In-Ga-Zn oxide (amorphous, 2:2:1 metal atomic ratio), O atom (neighbours Zn at 1.89 Å (which has 4 O), In at 2.05 Å (6 O), In at 2.12 Å (6 O)), defect-free, melt-quenched sample 3 by r2SCAN meta-GGA (remark: not checked against measurements; a learned potential made the glass) → initial-state O 1s core-level binding energy shift relative to the O average in the defect-free film -0.82 eV
amorphous In-Ga-Zn oxide (In:Ga:Zn = 1:2:1), O atom (bonded to 1 In, 1 Ga and 1 Zn; to 1 In, 1 Ga and 2 Zn without the defect; 3.92 Å from the defect) at an O vacancy holding two H (charge 0; as two H on metals; the missing O was bonded to 1 In, 2 Ga and 1 Zn; nearest metals Ga at 1.8 Å, Ga at 2.1 Å, In at 2.1 Å, Zn at 2.6 Å and Zn at 3.6 Å) by r2SCAN meta-GGA (remark: not checked against measurements; a learned potential made the glass; with the core hole its sign may differ) → initial-state O 1s core-level binding energy shift relative to the O average in the defect-free film -0.19 eV, change in the atom's initial-state O 1s binding energy on introducing the defect -0.20 eV
In-Ga-Zn oxide (amorphous, 2:1:1 metal atomic ratio), O atom (bonded to 3 In and 1 Zn; 3.02 Å from the defect) at an O vacancy (charge +2; the missing O was bonded to 2 In and 2 Ga; nearest metals In at 2.2 Å, In at 2.5 Å, Ga at 2.5 Å, Ga at 2.6 Å and In at 3.0 Å) by r2SCAN meta-GGA (remark: not checked against measurements; a learned potential made the glass; includes a lasting rearrangement of the glass; without the cell's charged background, about 0.2 eV higher per unit of positive charge; with the core hole its sign may differ) → initial-state O 1s core-level binding energy shift relative to the O average in the defect-free film 0.02 eV, change in the atom's initial-state O 1s binding energy on introducing the defect 0.07 eV
amorphous In-Ga-Zn oxide (In:Ga:Zn = 1:1:4), O atom (bonded to 2 In and 2 Zn; 3.29 Å from the defect) at an O vacancy holding one H (charge -1; as H on metal; the missing O was bonded to 1 In and 3 Zn; nearest metals Ga at 1.5 Å, In at 1.8 Å, Zn at 2.5 Å, Zn at 2.6 Å and Zn at 3.3 Å) by r2SCAN meta-GGA (remark: not checked against measurements; a learned potential made the glass; metals trap two of the electrons, and in HSE06 such forms are almost never as stable as charge +1; without the cell's charged background, about 0.2 eV higher per unit of positive charge; with the core hole its sign may differ) → initial-state O 1s core-level binding energy shift relative to the O average in the defect-free film -0.12 eV, change in the atom's initial-state O 1s binding energy on introducing the defect -0.15 eV
In-Ga-Zn oxide (amorphous, 10:1:1 metal atomic ratio), O atom (bonded to 4 In; to 3 In without the defect; 2.77 Å from the defect) at interstitial H (charge -1; as a hydroxyl; nearest metals In at 2.4 Å, In at 2.5 Å, In at 2.5 Å, In at 2.6 Å and In at 3.1 Å) by r2SCAN meta-GGA (remark: not checked against measurements; a learned potential made the glass; it may ionize in a larger cell; metals trap two of the electrons, and in HSE06 such forms are almost never as stable as charge +1; includes a lasting rearrangement of the glass; without the cell's charged background, about 0.2 eV higher per unit of positive charge; with the core hole its sign may differ) → initial-state O 1s core-level binding energy shift relative to the O average in the defect-free film 0.24 eV, change in the atom's initial-state O 1s binding energy on introducing the defect 0.25 eV
amorphous In-Ga-Zn oxide (In:Ga:Zn = 1:1:2), O atom (bonded to 2 In and 2 Zn; 2.81 Å from the defect) at interstitial H (charge +1; as a hydroxyl; nearest metals In at 2.5 Å, In at 2.6 Å, Zn at 2.7 Å, In at 2.8 Å and Zn at 2.8 Å) by r2SCAN meta-GGA (remark: not checked against measurements; a learned potential made the glass; without the cell's charged background, about 0.2 eV higher per unit of positive charge; with the core hole its sign may differ) → initial-state O 1s core-level binding energy shift relative to the O average in the defect-free film -0.25 eV, change in the atom's initial-state O 1s binding energy on introducing the defect 0.06 eV
a-Ga$_{2}$O$_{3}$, O atom (bonded to 3 Ga; 3.68 Å from the defect) at an O vacancy (charge +2; the missing O was bonded to 3 Ga; nearest metals Ga at 2.4 Å, Ga at 2.5 Å, Ga at 2.6 Å, Ga at 3.5 Å and Ga at 3.5 Å) by r2SCAN meta-GGA (remark: not checked against measurements; a learned potential made the glass; includes a lasting rearrangement of the glass; without the cell's charged background, about 0.2 eV higher per unit of positive charge; with the core hole its sign may differ) → initial-state O 1s core-level binding energy shift relative to the O average in the defect-free film 0.12 eV, change in the atom's initial-state O 1s binding energy on introducing the defect 0.32 eV
a-InGaZnO$_{4}$, O atom (bonded to 2 In, 1 Ga and 1 Zn; 3.07 Å from the defect) at interstitial H (charge +1; as a hydroxyl; nearest metals In at 2.5 Å, Ga at 2.6 Å, Ga at 2.7 Å, Zn at 2.7 Å and In at 3.0 Å) by r2SCAN meta-GGA (remark: not checked against measurements; a learned potential made the glass; without the cell's charged background, about 0.2 eV higher per unit of positive charge; with the core hole its sign may differ) → initial-state O 1s core-level binding energy shift relative to the O average in the defect-free film 0.39 eV, change in the atom's initial-state O 1s binding energy on introducing the defect 0.08 eV
amorphous In-Zn mixed oxide with a molar In-to-Zn ratio of 1:3, O atom (bonded to 2 In and 2 Zn; 3.98 Å from the defect) at an O vacancy (charge +2; the missing O was bonded to 4 In; nearest metals In at 2.2 Å, In at 2.5 Å, In at 2.6 Å, In at 2.6 Å and Zn at 2.9 Å) by r2SCAN meta-GGA (remark: not checked against measurements; a learned potential made the glass; without the cell's charged background, about 0.2 eV higher per unit of positive charge; with the core hole its sign may differ) → initial-state O 1s core-level binding energy shift relative to the O average in the defect-free film -0.28 eV, change in the atom's initial-state O 1s binding energy on introducing the defect -0.01 eV
In-Ga-Zn oxide (amorphous, 1:3:6 metal atomic ratio), O atom (bonded to 1 In, 2 Ga and 1 Zn; 2.99 Å from the defect) at an O vacancy holding one H (charge +1; as H on metal; the missing O was bonded to 1 Ga and 2 Zn; nearest metals Ga at 1.8 Å, Zn at 1.9 Å, Zn at 2.3 Å, Zn at 2.6 Å and Ga at 3.3 Å) by r2SCAN meta-GGA (remark: not checked against measurements; a learned potential made the glass; without the cell's charged background, about 0.2 eV higher per unit of positive charge; with the core hole its sign may differ) → initial-state O 1s core-level binding energy shift relative to the O average in the defect-free film 0.44 eV, change in the atom's initial-state O 1s binding energy on introducing the defect 0.14 eV
amorphous In-Zn mixed oxide with a molar In-to-Zn ratio of 1:1, O atom (bonded to 2 In and 1 Zn; to 3 In and 1 Zn without the defect; 3.63 Å from the defect) at an O vacancy holding one H (charge -1; as H on metal; the missing O was bonded to 2 In and 1 Zn; nearest metals In at 1.6 Å, In at 1.8 Å, Zn at 2.3 Å, In at 3.2 Å and In at 3.3 Å) by r2SCAN meta-GGA (remark: not checked against measurements; a learned potential made the glass; the structure isn't a minimum in HSE06; it may ionize in a larger cell; metals trap two of the electrons, and in HSE06 such forms are almost never as stable as charge +1; without the cell's charged background, about 0.2 eV higher per unit of positive charge; with the core hole its sign may differ) → initial-state O 1s core-level binding energy shift relative to the O average in the defect-free film -0.27 eV, change in the atom's initial-state O 1s binding energy on introducing the defect -0.13 eV
In-Ga-Zn oxide (amorphous, 3:1:2 metal atomic ratio), O atom (neighbours Ga at 1.89 Å (which has 5 O), In at 2.14 Å (6 O), In at 2.21 Å (6 O), In at 2.37 Å (5 O)), defect-free, melt-quenched sample 7 by r2SCAN meta-GGA (remark: not checked against measurements; a learned potential made the glass) → initial-state O 1s core-level binding energy shift relative to the O average in the defect-free film -0.27 eV
amorphous Ga-Zn mixed oxide with a molar Ga-to-Zn ratio of 1:2, O atom (bonded to 1 Ga and 3 Zn; 3.16 Å from the defect) at interstitial H (charge +1; as a hydroxyl; nearest metals Zn at 2.5 Å, Zn at 2.5 Å, Zn at 2.5 Å, Zn at 2.9 Å and Ga at 2.9 Å) by r2SCAN meta-GGA (remark: not checked against measurements; a learned potential made the glass; without the cell's charged background, about 0.2 eV higher per unit of positive charge; with the core hole its sign may differ) → initial-state O 1s core-level binding energy shift relative to the O average in the defect-free film 0.95 eV, change in the atom's initial-state O 1s binding energy on introducing the defect 0.04 eV
In-Ga-Zn oxide (amorphous, 4:1:1 metal atomic ratio), O atom (bonded to 3 In and 1 Ga; 3.51 Å from the defect) at an O vacancy (charge +2; the missing O was bonded to 3 In and 1 Zn; nearest metals In at 2.3 Å, In at 2.4 Å, In at 2.4 Å, Zn at 2.7 Å and Ga at 3.6 Å) by r2SCAN meta-GGA (remark: not checked against measurements; a learned potential made the glass; includes a lasting rearrangement of the glass; without the cell's charged background, about 0.2 eV higher per unit of positive charge; with the core hole its sign may differ) → initial-state O 1s core-level binding energy shift relative to the O average in the defect-free film 0.21 eV, change in the atom's initial-state O 1s binding energy on introducing the defect 0.18 eV
amorphous In-Ga oxide (In:Ga = 3:1), O atom (bonded to 4 In; 3.49 Å from the defect) at interstitial H (charge +1; as a hydroxyl; nearest metals In at 2.7 Å, In at 2.8 Å, In at 2.8 Å, Ga at 3.0 Å and In at 3.2 Å) by r2SCAN meta-GGA (remark: not checked against measurements; a learned potential made the glass; includes a lasting rearrangement of the glass; without the cell's charged background, about 0.2 eV higher per unit of positive charge; with the core hole its sign may differ) → initial-state O 1s core-level binding energy shift relative to the O average in the defect-free film 0.22 eV, change in the atom's initial-state O 1s binding energy on introducing the defect 0.12 eV
amorphous In-Ga-Zn oxide (In:Ga:Zn = 2:3:1), O atom (bonded to 1 In and 2 Ga; 2.76 Å from the defect) at an O vacancy holding one H (charge +1; as H on metal; the missing O was bonded to 1 In and 2 Ga; nearest metals Ga at 1.7 Å, In at 2.0 Å, Ga at 2.8 Å, Ga at 2.9 Å and Ga at 3.3 Å) by r2SCAN meta-GGA (remark: not checked against measurements; a learned potential made the glass; without the cell's charged background, about 0.2 eV higher per unit of positive charge; with the core hole its sign may differ) → initial-state O 1s core-level binding energy shift relative to the O average in the defect-free film 0.05 eV, change in the atom's initial-state O 1s binding energy on introducing the defect -0.02 eV
amorphous Ga-Zn mixed oxide with a molar Ga-to-Zn ratio of 5:1, O atom (bonded to 2 Ga and 1 Zn; to 2 Ga and 2 Zn without the defect; 2.52 Å from the defect) at interstitial H (charge +1; as a hydroxyl; nearest metals Ga at 2.5 Å, Ga at 2.5 Å, Zn at 2.5 Å, Zn at 2.5 Å and Ga at 2.6 Å) by r2SCAN meta-GGA (remark: not checked against measurements; a learned potential made the glass; includes a lasting rearrangement of the glass; without the cell's charged background, about 0.2 eV higher per unit of positive charge; with the core hole its sign may differ) → initial-state O 1s core-level binding energy shift relative to the O average in the defect-free film 0.08 eV, change in the atom's initial-state O 1s binding energy on introducing the defect -0.29 eV
In-Ga-Zn oxide (amorphous, 3:1:1 metal atomic ratio), O atom (bonded to 3 In and 1 Ga; 3.61 Å from the defect) at an O vacancy holding one H (charge -1; as H on metal; the missing O was bonded to 3 In; nearest metals In at 1.8 Å, In at 1.9 Å, In at 2.1 Å, Ga at 3.5 Å and In at 3.7 Å) by r2SCAN meta-GGA (remark: not checked against measurements; a learned potential made the glass; it may ionize in a larger cell; metals trap two of the electrons, and in HSE06 such forms are almost never as stable as charge +1; without the cell's charged background, about 0.2 eV higher per unit of positive charge; with the core hole its sign may differ) → initial-state O 1s core-level binding energy shift relative to the O average in the defect-free film 0.13 eV, change in the atom's initial-state O 1s binding energy on introducing the defect -0.17 eV
amorphous Ga-Zn mixed oxide with a molar Ga-to-Zn ratio of 2:1, O atom (bonded to 2 Ga and 2 Zn; 3.08 Å from the defect) at an O vacancy holding one H (charge +1; as H on metal; the missing O was bonded to 3 Ga; nearest metals Ga at 1.9 Å, Ga at 2.4 Å, Ga at 2.6 Å, Ga at 3.0 Å and Zn at 3.3 Å) by r2SCAN meta-GGA (remark: not checked against measurements; a learned potential made the glass; includes a lasting rearrangement of the glass; without the cell's charged background, about 0.2 eV higher per unit of positive charge; with the core hole its sign may differ) → initial-state O 1s core-level binding energy shift relative to the O average in the defect-free film -0.19 eV, change in the atom's initial-state O 1s binding energy on introducing the defect -0.28 eV
amorphous Ga-Zn mixed oxide with a molar Ga-to-Zn ratio of 1:1, O atom (neighbours Ga at 1.89 Å (which has 4 O), Ga at 1.90 Å (5 O), Ga at 1.99 Å (4 O); 3.97 Å from the defect) at an O vacancy holding one H (charge +1; as H on metal; the missing O was bonded to 2 Ga and 1 Zn; nearest metals Zn at 1.9 Å, Ga at 2.1 Å, Ga at 2.2 Å, Ga at 3.2 Å and Zn at 3.2 Å) by r2SCAN meta-GGA (remark: not checked against measurements; a learned potential made the glass; without the cell's charged background, about 0.2 eV higher per unit of positive charge; with the core hole its sign may differ) → initial-state O 1s core-level binding energy shift relative to the O average in the defect-free film 0.28 eV, change in the atom's initial-state O 1s binding energy on introducing the defect 1.03 eV
amorphous In-Zn mixed oxide with a molar In-to-Zn ratio of 1:5, O atom (bonded to 1 In and 3 Zn; 3.85 Å from the defect) at an O vacancy holding one H (charge +1; as H on metal; the missing O was bonded to 4 Zn; nearest metals Zn at 1.8 Å, Zn at 1.8 Å, Zn at 2.4 Å, Zn at 2.9 Å and Zn at 3.1 Å) by r2SCAN meta-GGA (remark: not checked against measurements; a learned potential made the glass; without the cell's charged background, about 0.2 eV higher per unit of positive charge; with the core hole its sign may differ) → initial-state O 1s core-level binding energy shift relative to the O average in the defect-free film -0.57 eV, change in the atom's initial-state O 1s binding energy on introducing the defect 0.03 eV
In-Ga-Zn oxide (amorphous, 4:2:3 metal atomic ratio), O atom (bonded to 4 In; 3.10 Å from the defect) at interstitial H (charge -1; as a hydroxyl; nearest metals Zn at 2.3 Å, Zn at 2.5 Å, Zn at 2.7 Å, In at 2.7 Å and In at 2.8 Å) by r2SCAN meta-GGA (remark: not checked against measurements; a learned potential made the glass; it may ionize in a larger cell; metals trap two of the electrons, and in HSE06 such forms are almost never as stable as charge +1; without the cell's charged background, about 0.2 eV higher per unit of positive charge; with the core hole its sign may differ) → initial-state O 1s core-level binding energy shift relative to the O average in the defect-free film 0.30 eV, change in the atom's initial-state O 1s binding energy on introducing the defect 0.04 eV
In-Ga-Zn oxide (amorphous, 5:1:3 metal atomic ratio), O atom (neighbours Ga at 1.90 Å (which has 5 O), Zn at 2.16 Å (4 O), In at 2.16 Å (5 O), Zn at 2.17 Å (5 O); 2.49 Å from the defect) at an O vacancy (charge +2; the missing O was bonded to 3 In and 1 Ga; nearest metals In at 2.3 Å, In at 2.3 Å, Ga at 2.5 Å, In at 2.6 Å and In at 3.4 Å) by r2SCAN meta-GGA (remark: not checked against measurements; a learned potential made the glass; without the cell's charged background, about 0.2 eV higher per unit of positive charge; with the core hole its sign may differ) → initial-state O 1s core-level binding energy shift relative to the O average in the defect-free film 0.34 eV, change in the atom's initial-state O 1s binding energy on introducing the defect 0.43 eV
In-Ga-Zn oxide (amorphous, 1:3:2 metal atomic ratio), O atom (bonded to 2 Ga and 1 Zn; 3.67 Å from the defect) at an O vacancy holding one H (charge -1; as H on metal; the missing O was bonded to 1 In, 1 Ga and 2 Zn; nearest metals Zn at 1.4 Å, Ga at 1.6 Å, Zn at 2.3 Å, In at 2.4 Å and Ga at 3.4 Å) by r2SCAN meta-GGA (remark: not checked against measurements; a learned potential made the glass; it may ionize in a larger cell; metals trap two of the electrons, and in HSE06 such forms are almost never as stable as charge +1; without the cell's charged background, about 0.2 eV higher per unit of positive charge; with the core hole its sign may differ) → initial-state O 1s core-level binding energy shift relative to the O average in the defect-free film -0.01 eV, change in the atom's initial-state O 1s binding energy on introducing the defect -0.23 eV
In-Ga-Zn oxide (amorphous, 2:1:2 metal atomic ratio), O atom (bonded to 2 In and 1 Zn; 3.65 Å from the defect) at an O vacancy (charge +2; the missing O was bonded to 1 In, 1 Ga and 1 Zn; nearest metals Zn at 2.3 Å, Ga at 2.7 Å, In at 3.0 Å, In at 3.1 Å and Ga at 3.4 Å) by r2SCAN meta-GGA (remark: not checked against measurements; a learned potential made the glass; without the cell's charged background, about 0.2 eV higher per unit of positive charge; with the core hole its sign may differ) → initial-state O 1s core-level binding energy shift relative to the O average in the defect-free film -0.58 eV, change in the atom's initial-state O 1s binding energy on introducing the defect -0.41 eV
amorphous In-Zn oxide (In:Zn = 1:2), O atom (neighbours Zn at 2.01 Å (which has 4 O), Zn at 2.03 Å (5 O), In at 2.05 Å (4 O), In at 2.25 Å (4 O); 2.44 Å from the defect) at an O vacancy (charge 0; the missing O was bonded to 4 In; nearest metals In at 1.7 Å, In at 1.8 Å, In at 2.5 Å, Zn at 2.9 Å and In at 2.9 Å) by r2SCAN meta-GGA (remark: not checked against measurements; a learned potential made the glass; includes a lasting rearrangement of the glass; with the core hole its sign may differ) → initial-state O 1s core-level binding energy shift relative to the O average in the defect-free film 0.30 eV, change in the atom's initial-state O 1s binding energy on introducing the defect 0.56 eV